Within revTPSS, Sr6SnO8 (Fm-3m, No. 225) is found to have a calculated smallest direct gap of 2.776 eV. ZnGa2S4 (zinc gallium sulfide) (P-42m, No. 111) was studied in LDA, where its calculated smallest direct gap equals 1.991 eV. Within N12-SX, Y2AlInO6 (Cm, No. 8) (-2% biaxial strain in the (100) plane) is found to have a calculated smallest direct gap of 4.814 eV. Within PBEsol, Al5As2Sb3 (R3m) (on the lattice of Ga5As2Sb3) is found to have a calculated smallest direct gap of 0.441 eV. Ag2LiInBr2Cl4 (P1, No. 1) was studied in r2SCAN0, where its calculated smallest direct gap equals 4.096 eV. Within HSE06, MgBeGe2P4 (I-4, No. 82) (+1% biaxial strain in the (110) plane) is found to have a calculated smallest direct gap of 1.957 eV, a strain energy Es of 2.094 meV atom⁻¹ and an avg. in-plane stress (+ = tension) of 1.693 GPa. Pb3HgS2Te2 (P3m1, No. 156) was studied in HSE06, where its calculated smallest direct gap equals 1.373 eV and its reciprocal of the direction-averaged inverse hole effective mass equals 0.952 m0. Within DD-r2SCANH+SOC, Ga4SiGe3O14 (R-3m, No. 166) (on the lattice of In4SiGe3O14) is found to have a calculated smallest direct gap of 2.537 eV. Within PBE0+SOC, HgPbS2 (P-4m2) (at 0.5 GPa) is found to have a calculated smallest direct gap of 2.193 eV. Ba5V4O15 (P-3m1, No. 164) (on the lattice of Ba5Nb4O15) was studied in HLE17, where its calculated smallest direct gap equals 1.276 eV. Within HSE06, ordered Hf0.5Zr0.5O2 (P-4m2, No. 115) (at 5 GPa) is found to have a calculated smallest direct gap of 5.842 eV. Within GW (G0W0 from PBE), CaC2 (calcium dicarbide) (P42/mnm, No. 136) is found to have a calculated smallest direct gap of 4.535 eV.